Calculated properties

GFN1-xTB (tight binding) gives zinc-blende SiGe in F-43m (1 + 1 superlattice) a shear modulus (Hill average) of 39.30 GPa and a Young's modulus (Hill average) of 100.6 GPa.
PET-OMat-S+D3(BJ) (machine-learned potential) gives the strontium calcium hydride SrCaH₄ in P4/mmm (1/1 SL) a shear modulus (Hill average) of 32.64 GPa, a Young's modulus (Hill average) of 76.98 GPa, a Poisson's ratio (Hill average) of 0.179, a longitudinal speed of sound in a polycrystal of 5.775 km/s, a transverse speed of sound in a polycrystal of 3.610 km/s and an elastic Debye temperature of 484.9 K.
PET-OMat-S (machine-learned potential) gives intermetallic FeRuCo₃Ni₃ in Pmm2 (2/2 SL) a shear modulus (Hill average) of 90.08 GPa and a Young's modulus (Hill average) of 230.7 GPa.
PBE gives H₂CaCdO₂Cl₂ in P3m1 (1/1 SL) a shear modulus (Hill average) of 12.30 GPa, a Young's modulus (Hill average) of 32.66 GPa, a highest zone-centre vibration of the computed cell of 3741 cm⁻¹, a Poisson's ratio (Hill average) of 0.327, a longitudinal speed of sound in a polycrystal of 3.819 km/s and a transverse speed of sound in a polycrystal of 1.935 km/s.
PET-OMAD-S (machine-learned potential) gives RbCuS2 in Cmcm a shear modulus (Hill average) of 5.22 GPa, a Young's modulus (Hill average) of 14.28 GPa, a highest zone-centre vibration of the computed cell of 388.1 cm⁻¹, a Poisson's ratio (Hill average) of 0.368, a longitudinal speed of sound in a polycrystal of 2.950 km/s and a transverse speed of sound in a polycrystal of 1.350 km/s.
EAM (force field) gives intermetallic FeNi₂ in P6̄m2 a shear modulus (Hill average) of 54.44 GPa, a Young's modulus (Hill average) of 144.8 GPa, an elastic constant C11 of 246.8 GPa, an elastic constant C12 of 145.4 GPa, an elastic constant C13 of 64.67 GPa and an elastic constant C33 of 247.3 GPa.
PET-OMat-S (machine-learned potential) predicts that the strontium magnesium zinc nitride SrMgZnN₂ in P2/c (2/2 SL) has a shear modulus (Hill average) of 70.59 GPa, a Young's modulus (Hill average) of 171.5 GPa, a Poisson's ratio (Hill average) of 0.215, a longitudinal speed of sound in a polycrystal of 6.373 km/s, a transverse speed of sound in a polycrystal of 3.841 km/s and an elastic Debye temperature of 521.5 K.
PET-OMAD-S (machine-learned potential) gives Hf₂Zr₂CN₃ in Cm (4/4 SL) a shear modulus (Hill average) of 150.5 GPa, a Young's modulus (Hill average) of 373.9 GPa, a Poisson's ratio (Hill average) of 0.242, a longitudinal speed of sound in a polycrystal of 6.509 km/s, a transverse speed of sound in a polycrystal of 3.796 km/s and an elastic Debye temperature of 550.7 K.
MACE-MPA-0 (machine-learned potential) predicts that NbSiCSn in Pmn2₁ (remark: doubtful: it relaxed to a cell whose proportions differ from the given one's by over 8%) has a shear modulus (Hill average) of 53.51 GPa, a Young's modulus (Hill average) of 142.1 GPa, a highest zone-centre vibration of the computed cell of 700.0 cm⁻¹, a Poisson's ratio (Hill average) of 0.327, a longitudinal speed of sound in a polycrystal of 5.590 km/s and a transverse speed of sound in a polycrystal of 2.833 km/s.
PET-MAD-S 1.6 (machine-learned potential) gives Ta2MoWCN in P2/m (2 + 2 superlattice) a shear modulus (Hill average) of 93.75 GPa, a Young's modulus (Hill average) of 252.2 GPa, a Poisson's ratio (Hill average) of 0.345, a longitudinal speed of sound in a polycrystal of 5.262 km/s, a transverse speed of sound in a polycrystal of 2.559 km/s and an elastic Debye temperature of 364.9 K.
Stillinger-Weber (force field) predicts that CdZn₃Se₂Te₂ in P3m1 has a shear modulus (Hill average) of 28.12 GPa, a Young's modulus (Hill average) of 73.81 GPa, an elastic constant C11 of 105.0 GPa, an elastic constant C12 of 50.27 GPa, an elastic constant C13 of 42.79 GPa and an elastic constant C33 of 108.7 GPa.
PET-OMAD-S (machine-learned potential) gives Ta₃Ti₃BSi₂ in P6̄2m (1/1 SL) a shear modulus (Hill average) of 94.79 GPa, a Young's modulus (Hill average) of 240.1 GPa, an elastic constant C11 of 318.2 GPa, an elastic constant C12 of 123.0 GPa, an elastic constant C13 of 107.2 GPa and an elastic constant C33 of 245.4 GPa.